{"formula": "cubic Al12Si (001) surface", "sg": "Im-3, No. 204", "case": "11.4 Å thick", "xc": "LDA", "remark": "doubtful: it includes the strain energy of another functional's geometry", "surface energy σ [J/m2]": 1.01}
{"formula": "ZnBi2O4", "sg": "C2/m", "case": "(010) surface, 8.5 Å film", "xc": "r²SCAN+rVV10", "ionization potential [eV]": 5.31}
{"formula": "triclinic Pd2Cd", "sg": "P-1, No. 2", "xc": "HSE06", "volume per atom [Å³/atom]": 16.4}
{"formula": "tetragonal Cs2Lu2Bi2S", "sg": "I4/mmm, No. 139", "case": "neutral sulfur vacancy, 35-atom supercell, elemental reference states", "xc": "PBEsol", "energy of formation [eV]": 4.31}
{"formula": "rhombohedral La2FeZnO6", "sg": "R-3, No. 148", "case": "neutral iron on the zinc site, 40-atom supercell", "xc": "PBEsol", "D(E) averaged from about 0.4 eV below to about 0.4 eV above E_F [states/eV per atom]": 0.388, "near-E_F spin polarization [%]": -91.91, "total magnetic moment per cell [Bohr magnetons]": 11.97, "maximum local spin moment [Bohr magnetons]": 3.298}
{"formula": "tetragonal AgVF6", "sg": "P4_2/mcm, No. 132", "case": "neutral fluorine vacancy (site 2 of 2), 32-atom supercell, elemental reference states", "xc": "HSE06", "remark": "doubtful: it includes the strain energy of another functional's geometry", "energy of formation [eV]": 1.81}
{"formula": "orthorhombic La2SeSTe4", "sg": "Amm2, No. 38", "xc": "optB88-vdW", "remark": "doubtful: it includes the strain energy of another functional's geometry", "ΔH_f [eV/atom]": -1.34}
{"formula": "tetragonal CaLa4Zn5 (101) surface", "sg": "P4/mmm, No. 123", "case": "10.8 Å thick", "xc": "HSE06", "remark": "doubtful: it includes the strain energy of another functional's geometry", "surface energy σ [J/m2]": 1.00}
{"formula": "monoclinic Sc6O4N", "sg": "C2, No. 5", "xc": "r2SCAN", "ΔH_f [eV/atom]": -2.74}
{"formula": "tetragonal CdGa2SnAs4", "sg": "I-42m, No. 121", "xc": "SG4", "theoretical energy gap between occupied and unoccupied states [eV]": 0.000}
{"formula": "Zr5Si3N", "sg": "P-31m", "case": "neutral N vacancy, 54-atom cell", "xc": "r2SCAN", "D(E) averaged from about 0.4 eV below to about 0.4 eV above E_F [states/eV per atom]": 0.443}
{"formula": "monoclinic BaFeN3", "sg": "C2/m, No. 12", "xc": "WC", "magnetic moment [μ_B/atom]": 0.04}
{"formula": "Mn2PtPd", "sg": "Pmmm", "case": "(110) surface, 8.9 Å film", "xc": "MS1", "remark": "not the ground state", "work function φ [eV]": 4.52}
{"formula": "CuCoS2", "sg": "R-3m", "case": "(11-20) surface, 5.0 Å film", "xc": "r²SCAN+rVV10", "surface energy σ [J/m2]": 1.05}
{"formula": "L21 MnCo2Al", "xc": "r2SCAN", "D(E) averaged from about 0.2 eV below to about 0.2 eV above E_F [states/eV per atom]": 0.575, "average v_F [10⁵ m/s]": 1.817, "near-E_F spin polarization [%]": 29.96, "maximum local spin moment [Bohr magnetons]": 2.918}
{"formula": "monoclinic CuSnBiTe3 (010) surface", "sg": "P2_1/m, No. 11", "case": "8.5 Å thick", "xc": "LDA", "remark": "doubtful: it includes the strain energy of another functional's geometry", "surface energy σ [J/m2]": 0.33}
{"formula": "orthorhombic MnFe3Co (100) surface", "sg": "Imm2, No. 44", "case": "6.0 Å thick", "xc": "r2SCAN", "remark": "doubtful", "work function φ [eV]": 3.96}
{"formula": "Ti3Co2Au3", "sg": "P-62m", "case": "(10-10) surface, 17.6 Å film", "xc": "HSEsol", "remark": "doubtful: it includes the strain energy of another functional's geometry", "surface energy σ [J/m2]": 2.76}
{"formula": "orthorhombic AgPbI3", "sg": "Cmc2_1, No. 36", "case": "two-dimensional crystal, 2-layer slab", "xc": "HSE12s", "theoretical band-gap energy [eV]": 3.17}
{"formula": "tetragonal YIr4B4", "sg": "P4_2/n, No. 86", "case": "sulfur replacing boron, 1 out of 16", "xc": "LDA", "remark": "doubtful: it includes the strain energy of another functional's geometry", "substitution energy E_sub [eV]": 0.66}
{"formula": "monoclinic Y4CoPd", "sg": "C2/c, No. 15", "xc": "PBEsol", "D(E) averaged from about 0.4 eV below to about 0.4 eV above E_F [states/eV per atom]": 1.129}
{"formula": "monoclinic Y4CuIn (010) surface", "sg": "P2_1/m, No. 11", "case": "13.9 Å thick", "xc": "LDA", "remark": "doubtful: it includes the strain energy of another functional's geometry", "surface energy σ [J/m2]": 1.36}
{"formula": "rhombohedral Mg5ZnO6", "sg": "R32, No. 155", "case": "boron replacing zinc, 1 out of 4", "xc": "r²SCAN+SOC", "substitution energy E_sub [eV]": 2.06}
{"formula": "NiF3", "case": "(11-20) film, about 10 Å thick", "xc": "r2SCAN", "E_vac − E_CBM [eV]": 8.73}
{"formula": "cubic Ba2IrO6 (110) surface", "sg": "Fm-3m, No. 225", "case": "8.6 Å thick", "xc": "HSE06", "remark": "doubtful: it includes the strain energy of another functional's geometry", "surface energy σ [J/m2]": 0.31}
{"formula": "RuIr2NiAl4", "sg": "P4mm", "case": "Pt substituting for Ir (14-fold site), 1 in 8", "xc": "AM05", "remark": "doubtful: it includes the strain energy of another functional's geometry", "substitution energy E_sub [eV]": 0.17}
{"formula": "rhombohedral Sr3In3Sn2GeH3", "sg": "R3, No. 146", "xc": "PET-OMAD-S+D3(BJ) (machine-learned potential)", "incompressibility [GPa]": 44}
{"formula": "tetragonal Ti2TaCo3", "sg": "P4/mmm, No. 123", "xc": "PBEsol", "single-crystal elastic constant C33 [GPa]": 332.9, "single-crystal elastic constant C44 [GPa]": 70.93, "VRH Poisson's ratio": 0.366, "longitudinal sound velocity v_l (polycrystalline) [km/s]": 5.559, "transverse sound velocity v_t of the polycrystalline aggregate [km/s]": 2.556, "elastic Debye temperature θ_D [K]": 365.5}
{"formula": "orthorhombic La2YRhPd2Sn3 (010) surface", "sg": "Amm2, No. 38", "case": "19.6 Å thick", "xc": "BEEF-vdW", "work function φ [eV]": 2.95}
{"formula": "orthorhombic Hf6Ti6AlIn3", "sg": "Fmm2, No. 42", "xc": "PBEsol", "ΔH_f [eV/atom]": -0.15}
{"formula": "D03 Fe3Ge (110) surface", "case": "4.0 Å thick", "xc": "PBEsol", "surface energy σ [J/m2]": 2.11}
{"formula": "Hf4Ni3P8", "sg": "P-4m2", "case": "Te substituting for P (site 3 of 4), 12.5% Te", "xc": "LDA", "D(E) averaged from about 0.4 eV below to about 0.4 eV above E_F [states/eV per atom]": 0.400}